First-principles data

rev-vdW-DF2 predicts that *SiCl3OCH(CH3)2 → *SiCl2OCH(CH3)2 + *Cl on the Si/Ti-terminated Ti5Si3(0001) facet (remark: the program warned about an electronic state; an earlier saddle may be higher; further bonds break past the saddle) has a Si-Cl distance in the transition state (breaking bond) of 2.99 Å, a magnitude of the transition state's imaginary frequency (rigid slab) of 105 cm-1, a net Bader charge on the adsorbate in the transition state of -1.39 e and a zero-point correction to the forward barrier of -0.01 eV.
rev-vdW-DF2 predicts that bond scission in SiCl4* yielding SiCl3* + Cl* on Si-terminated Mo3Si(110) after adsorption of an additional 8.9 Si atoms nm⁻² (slab area 1.35 × 10⁻¹⁴ cm² per cell) has a Si-Cl distance in the transition state (breaking bond) of 2.19 Å, a magnitude of the transition state's imaginary frequency (rigid slab) of 78 cm-1, a net Bader charge on the adsorbate in the transition state of -0.36 e and a zero-point correction to the forward barrier of -0.03 eV.